Crystal & Space group & Case & Functional & Remark & Result & experiment \\
\hline
Be4Ge3O10 & Pmn21 & temperature: 300 & r²SCAN & - & highest principal lattice thermal conductivity (LTC) at 300 K from an r2SCAN phonon BTE calculation 30.29 W m-1 K-1; r2SCAN-BTE orientationally averaged lattice thermal conductivity at 300 K in the isotopically pure limit 20.54 W m-1 K-1; τ_4ph⁻¹/τ_tot⁻¹ for heat-carrying modes (r2SCAN-BTE, T = 300 K) 5.4 %; Λ50 at 300 K (phonon BTE, r2SCAN) 30.0 nm; BTE-calculated LTC along the a axis at 300 K using r2SCAN 30.29 W m-1 K-1; lattice contribution to the thermal conductivity along b at 300 K (Boltzmann transport, r2SCAN meta-GGA) 8.91 W m-1 K-1 & - \\
K2NaTlZn6O8 & P1 & - & r²SCAN & - & highest principal lattice thermal conductivity (LTC) at 300 K from an r2SCAN phonon BTE calculation 1.19 W m-1 K-1 & - \\
CsKPdC2 & P3m1 & temperature: 300 & r²SCAN & - & highest principal lattice thermal conductivity (LTC) at 300 K from an r2SCAN phonon BTE calculation 8.17 W m-1 K-1; r2SCAN-BTE orientationally averaged lattice thermal conductivity at 300 K in the isotopically pure limit 3.25 W m-1 K-1; τ_4ph⁻¹/τ_tot⁻¹ for heat-carrying modes (r2SCAN-BTE, T = 300 K) 19.7 %; Λ50 at 300 K (phonon BTE, r2SCAN) 10.8 nm; BTE-calculated LTC along the a axis at 300 K using r2SCAN 0.71 W m-1 K-1; lattice contribution to the thermal conductivity along b at 300 K (Boltzmann transport, r2SCAN meta-GGA) 0.71 W m-1 K-1 & - \\
CuPtO2 & Pmna & temperature: 300 & r2SCAN+rVV10 & without scattering by spins & highest principal lattice thermal conductivity (LTC) at 300 K from an r2SCAN phonon BTE calculation 57.35 W m-1 K-1; r2SCAN-BTE orientationally averaged lattice thermal conductivity at 300 K in the isotopically pure limit 52.39 W m-1 K-1; BTE-calculated LTC along the a axis at 300 K using r2SCAN 57.35 W m-1 K-1; lattice contribution to the thermal conductivity along b at 300 K (Boltzmann transport, r2SCAN meta-GGA) 42.22 W m-1 K-1; lattice thermal conductivity along [001] at 300 K obtained by solving the BTE with r2SCAN force constants 54.13 W m-1 K-1 & - \\
ThRu4As10P2 & C2/m & temperature: 300 & r²SCAN & - & highest principal lattice thermal conductivity (LTC) at 300 K from an r2SCAN phonon BTE calculation 5.37 W m-1 K-1; r2SCAN-BTE orientationally averaged lattice thermal conductivity at 300 K in the isotopically pure limit 5.29 W m-1 K-1; τ_4ph⁻¹/τ_tot⁻¹ for heat-carrying modes (r2SCAN-BTE, T = 300 K) 8.2 %; Λ50 at 300 K (phonon BTE, r2SCAN) 19.8 nm; BTE-calculated LTC along the a axis at 300 K using r2SCAN 4.99 W m-1 K-1; lattice contribution to the thermal conductivity along b at 300 K (Boltzmann transport, r2SCAN meta-GGA) 5.26 W m-1 K-1 & - \\
BeCdSi2P4 & I-4 & temperature: 300 & r²SCAN & - & highest principal lattice thermal conductivity (LTC) at 300 K from an r2SCAN phonon BTE calculation 20.73 W m-1 K-1; r2SCAN-BTE orientationally averaged lattice thermal conductivity at 300 K in the isotopically pure limit 21.31 W m-1 K-1; τ_4ph⁻¹/τ_tot⁻¹ for heat-carrying modes (r2SCAN-BTE, T = 300 K) 5.7 %; Λ50 at 300 K (phonon BTE, r2SCAN) 226.0 nm; BTE-calculated LTC along the a axis at 300 K using r2SCAN 20.73 W m-1 K-1; lattice contribution to the thermal conductivity along b at 300 K (Boltzmann transport, r2SCAN meta-GGA) 20.73 W m-1 K-1 & - \\
Ba2SrO3 & Immm & - & r²SCAN & - & highest principal lattice thermal conductivity (LTC) at 300 K from an r2SCAN phonon BTE calculation 2.97 W m-1 K-1 & - \\
TaPtAl & F-43m & temperature: 300 & r²SCAN & - & highest principal lattice thermal conductivity (LTC) at 300 K from an r2SCAN phonon BTE calculation 57.91 W m-1 K-1; r2SCAN-BTE orientationally averaged lattice thermal conductivity at 300 K in the isotopically pure limit 58.73 W m-1 K-1; τ_4ph⁻¹/τ_tot⁻¹ for heat-carrying modes (r2SCAN-BTE, T = 300 K) 6.4 %; Λ50 at 300 K (phonon BTE, r2SCAN) 158.3 nm; BTE-calculated LTC along the a axis at 300 K using r2SCAN 57.91 W m-1 K-1; lattice contribution to the thermal conductivity along b at 300 K (Boltzmann transport, r2SCAN meta-GGA) 57.91 W m-1 K-1 & - \\
Ag2MgSnTe4 & I-4 & temperature: 300 & r²SCAN & - & highest principal lattice thermal conductivity (LTC) at 300 K from an r2SCAN phonon BTE calculation 1.37 W m-1 K-1; r2SCAN-BTE orientationally averaged lattice thermal conductivity at 300 K in the isotopically pure limit 1.29 W m-1 K-1; τ_4ph⁻¹/τ_tot⁻¹ for heat-carrying modes (r2SCAN-BTE, T = 300 K) 27.1 %; Λ50 at 300 K (phonon BTE, r2SCAN) 82.4 nm; BTE-calculated LTC along the a axis at 300 K using r2SCAN 1.25 W m-1 K-1; lattice contribution to the thermal conductivity along b at 300 K (Boltzmann transport, r2SCAN meta-GGA) 1.25 W m-1 K-1 & - \\
SiO2 (silicon dioxide) & C2/m & temperature: 300 & r²SCAN & - & highest principal lattice thermal conductivity (LTC) at 300 K from an r2SCAN phonon BTE calculation 6.79 W m-1 K-1; r2SCAN-BTE orientationally averaged lattice thermal conductivity at 300 K in the isotopically pure limit 5.29 W m-1 K-1; τ_4ph⁻¹/τ_tot⁻¹ for heat-carrying modes (r2SCAN-BTE, T = 300 K) 14.0 %; Λ50 at 300 K (phonon BTE, r2SCAN) 32.7 nm; BTE-calculated LTC along the a axis at 300 K using r2SCAN 5.15 W m-1 K-1; lattice contribution to the thermal conductivity along b at 300 K (Boltzmann transport, r2SCAN meta-GGA) 4.17 W m-1 K-1 & SiO2 (α-quartz, P3121): thermal conductivity = 7.5 W/(m K) (in the basal plane, 250 K) \\
Cu2InAlSe4 & I-4 & - & r²SCAN & - & highest principal lattice thermal conductivity (LTC) at 300 K from an r2SCAN phonon BTE calculation 5.28 W m-1 K-1 & - \\
ZnCo2O4 (zinc cobaltite) & Fd-3m & temperature: 300 & r²SCAN & - & highest principal lattice thermal conductivity (LTC) at 300 K from an r2SCAN phonon BTE calculation 57.73 W m-1 K-1; r2SCAN-BTE orientationally averaged lattice thermal conductivity at 300 K in the isotopically pure limit 60.01 W m-1 K-1; τ_4ph⁻¹/τ_tot⁻¹ for heat-carrying modes (r2SCAN-BTE, T = 300 K) 4.1 %; Λ50 at 300 K (phonon BTE, r2SCAN) 216.4 nm; BTE-calculated LTC along the a axis at 300 K using r2SCAN 57.73 W m-1 K-1; lattice contribution to the thermal conductivity along b at 300 K (Boltzmann transport, r2SCAN meta-GGA) 57.73 W m-1 K-1 & - \\
InGa3S4 & Pnma & temperature: 300 & r2SCAN+rVV10 & - & highest principal lattice thermal conductivity (LTC) at 300 K from an r2SCAN phonon BTE calculation 15.43 W m-1 K-1; r2SCAN-BTE orientationally averaged lattice thermal conductivity at 300 K in the isotopically pure limit 7.56 W m-1 K-1; τ_4ph⁻¹/τ_tot⁻¹ for heat-carrying modes (r2SCAN-BTE, T = 300 K) 7.0 %; Λ50 at 300 K (phonon BTE, r2SCAN) 72.4 nm; BTE-calculated LTC along the a axis at 300 K using r2SCAN 3.61 W m-1 K-1; lattice contribution to the thermal conductivity along b at 300 K (Boltzmann transport, r2SCAN meta-GGA) 15.43 W m-1 K-1 & - \\
MgZnTeSe & R3m & - & r2SCAN+rVV10 & - & highest principal lattice thermal conductivity (LTC) at 300 K from an r2SCAN phonon BTE calculation 15.03 W m-1 K-1 & - \\
4H-indium(III) antimonide & - & - & r2SCAN+rVV10 & - & highest principal lattice thermal conductivity (LTC) at 300 K from an r2SCAN phonon BTE calculation 11.38 W m-1 K-1 & - \\
Hg2CdZnS4 & P-42m & temperature: 300 & r2SCAN+rVV10 & - & highest principal lattice thermal conductivity (LTC) at 300 K from an r2SCAN phonon BTE calculation 1.19 W m-1 K-1; r2SCAN-BTE orientationally averaged lattice thermal conductivity at 300 K in the isotopically pure limit 1.05 W m-1 K-1; relative weight of four-phonon processes in the scattering of heat-conducting phonons at 300 K from r2SCAN with van der Waals interactions 41 %; Λ50 at 300 K (phonon BTE, r2SCAN) 6.6 nm; BTE-calculated LTC along the a axis at 300 K using r2SCAN 1.19 W m-1 K-1; lattice contribution to the thermal conductivity along b at 300 K (Boltzmann transport, r2SCAN meta-GGA) 1.19 W m-1 K-1 & - \\